Calculated properties

Q: What does r2SCAN-D4//PBE0-D3(BJ) give for the gas-phase reaction InMe2(CF3) → InMe(CF3) + Me (remark: not checked against measurements)?
A: The bond dissociation enthalpy (BDE) at 298 K is 239.4 kJ mol⁻¹.

Task: estimate the r2SCAN-D4//PBE0-D3(BJ) result for the gas-phase reaction PMe2F → PMe2 + F.
Answer: bond dissociation enthalpy (BDE) at 298 K 487.6 kJ mol⁻¹

Q: What does ωB97M-V//PBE0-D3(BJ) give for the gas-phase reaction Pt(triaz)2 → Pt(triaz) + triaz (triaz: 1,3-diisopropyltriazenido) (remark: not checked against measurements)?
A: The bond dissociation enthalpy (BDE) at 298 K is 441.8 kJ mol⁻¹, the G(products) − G(reactants) at 298 K and 1 bar is 366 kJ mol⁻¹, the G(products) − G(reactants) at 500 K and 1 bar is 314 kJ mol⁻¹ and the G(products) − G(reactants) at 700 K and 1 bar is 264 kJ mol⁻¹.

Task: estimate the r2SCAN-D4//PBE0-D3(BJ) result for the gas-phase reaction GaEt3(NMe3) → GaEt3 + NMe3 (remark: this method missed its lab check).
Answer: bond dissociation enthalpy (BDE) at 298 K 81.3 kJ mol⁻¹

Q: What does PBE0-D3(BJ) give for the gas-phase reaction La(acac)3 → La(acac)2 + acac (acac: acetylacetonato) (remark: not checked against measurements)?
A: The bond dissociation enthalpy (BDE) at 298 K is 466.5 kJ mol⁻¹ and the reaction entropy at 298 K and 1 bar is 199 J/(mol K).

Task: estimate the CCSD(T)//PBE0-D3(BJ) result for the gas-phase reaction LaCl3(PMe3) → LaCl3 + PMe3 (remark: not checked against measurements).
Answer: bond dissociation enthalpy (BDE) at 298 K 118.2 kJ mol⁻¹

Q: What does PBE0-D3(BJ) give for the gas-phase reaction Hf(NCO)(NMe2)3 → Hf(NMe2)3 + NCO (remark: not checked against measurements)?
A: The bond dissociation enthalpy (BDE) at 298 K is 540.7 kJ mol⁻¹ and the reaction entropy at 298 K and 1 bar is 168 J/(mol K).

Task: estimate the CCSD(T)//PBE0-D3(BJ) result for the gas-phase reaction ScCl2(SMe) → ScCl2 + SMe (remark: not checked against measurements).
Answer: bond dissociation enthalpy (BDE) at 298 K 358.9 kJ mol⁻¹

Q: What does CCSD(T)//PBE0-D3(BJ) give for the gas-phase reaction SnCl2(NMe2)2 → SnCl(NMe2)2 + Cl (remark: the program warned about an electronic state)?
A: The bond dissociation enthalpy (BDE) at 298 K is 388.7 kJ mol⁻¹.

Task: estimate the CCSD(T)//PBE0-D3(BJ) result for the gas-phase reaction CrCp(CO)2(NO) → CrCp(CO)(NO) + CO (remark: a ground state's spin is unsure; a large T1 diagnostic).
Answer: bond dissociation enthalpy (BDE) at 298 K 171.7 kJ mol⁻¹

Task: estimate the CCSD(T)//PBE0-D3(BJ) result for the gas-phase reaction ZnClI → ZnI + Cl.
Answer: bond dissociation enthalpy (BDE) at 298 K 425.1 kJ mol⁻¹

Task: estimate the ωB97M-V//PBE0-D3(BJ) result for the gas-phase reaction Ba(tfac)2 → Ba(tfac) + tfac (tfac: trifluoroacetylacetonato) (remark: not checked against measurements).
Answer: bond dissociation enthalpy (BDE) at 298 K 496.0 kJ mol⁻¹, G(products) − G(reactants) at 298 K and 1 bar 442 kJ mol⁻¹, G(products) − G(reactants) at 500 K and 1 bar 400 kJ mol⁻¹ and G(products) − G(reactants) at 700 K and 1 bar 358 kJ mol⁻¹

Task: estimate the PBE0-D3(BJ) result for the gas-phase reaction Zr(NEtMe)(OMe)3 → Zr(OMe)3 + NEtMe (remark: not checked against measurements).
Answer: bond dissociation enthalpy (BDE) at 298 K 340.6 kJ mol⁻¹ and reaction entropy at 298 K and 1 bar 203 J/(mol K)

Task: estimate the ωB97M(2)//PBE0-D3(BJ) result for the gas-phase reaction AlMeCl2 → AlCl2 + Me (remark: not checked against measurements).
Answer: bond dissociation enthalpy (BDE) at 298 K 353.5 kJ mol⁻¹

Q: What does ωB97M-V//PBE0-D3(BJ) give for the gas-phase reaction WH5 → WH4 + H (remark: not checked against measurements)?
A: The bond dissociation enthalpy (BDE) at 298 K is 223.4 kJ mol⁻¹, the G(products) − G(reactants) at 298 K and 1 bar is 196 kJ mol⁻¹, the G(products) − G(reactants) at 500 K and 1 bar is 176 kJ mol⁻¹ and the G(products) − G(reactants) at 700 K and 1 bar is 155 kJ mol⁻¹.

Q: What does ωB97M(2)//PBE0-D3(BJ) give for the gas-phase reaction Mn(dmae)2 → Mn(dmae) + dmae (dmae: 2-dimethylaminoethoxo) (remark: not checked against measurements; the functionals disagree widely)?
A: The bond dissociation enthalpy (BDE) at 298 K is 427.5 kJ mol⁻¹.

Q: What does PBE0-D3(BJ) give for the gas-phase reaction FeF → Fe + F (remark: a ground state's spin is unsure)?
A: The bond dissociation enthalpy (BDE) at 298 K is 464.1 kJ mol⁻¹ and the reaction entropy at 298 K and 1 bar is 98 J/(mol K).

Task: estimate the ωB97M-V//PBE0-D3(BJ) result for the gas-phase reaction Si(OH)4 → Si(OH)3 + OH (remark: not checked against measurements).
Answer: bond dissociation enthalpy (BDE) at 298 K 577.0 kJ mol⁻¹, G(products) − G(reactants) at 298 K and 1 bar 526 kJ mol⁻¹, G(products) − G(reactants) at 500 K and 1 bar 491 kJ mol⁻¹ and G(products) − G(reactants) at 700 K and 1 bar 457 kJ mol⁻¹

Q: What does ωB97M(2)//PBE0-D3(BJ) give for the gas-phase reaction Li(acnac) → Li + acnac (acnac: 4-methylamino-3-penten-2-onato) (remark: not checked against measurements)?
A: The bond dissociation enthalpy (BDE) at 298 K is 432.5 kJ mol⁻¹.

Task: estimate the ωB97M-V//PBE0-D3(BJ) result for the gas-phase reaction SiMe(OMe)3 → Si(OMe)3 + Me.
Answer: bond dissociation enthalpy (BDE) at 298 K 416.6 kJ mol⁻¹, G(products) − G(reactants) at 298 K and 1 bar 369 kJ mol⁻¹, G(products) − G(reactants) at 500 K and 1 bar 337 kJ mol⁻¹ and G(products) − G(reactants) at 700 K and 1 bar 305 kJ mol⁻¹

Q: What does PBE0-D3(BJ) give for the gas-phase reaction MgCp(NCO) → MgCp + NCO (remark: not checked against measurements)?
A: The bond dissociation enthalpy (BDE) at 298 K is 459.1 kJ mol⁻¹ and the reaction entropy at 298 K and 1 bar is 156 J/(mol K).

Q: What does CCSD(T)//PBE0-D3(BJ) give for the gas-phase reaction InH2 → InH + H (remark: not checked against measurements)?
A: The bond dissociation enthalpy (BDE) at 298 K is 133.7 kJ mol⁻¹.

Task: estimate the ωB97M(2)//PBE0-D3(BJ) result for the gas-phase reaction MoEt6 → MoEt5 + Et.
Answer: bond dissociation enthalpy (BDE) at 298 K 103.1 kJ mol⁻¹

Q: What does r2SCAN-D4//PBE0-D3(BJ) give for the gas-phase reaction MoMe5 → MoMe4 + Me?
A: The bond dissociation enthalpy (BDE) at 298 K is 118.3 kJ mol⁻¹.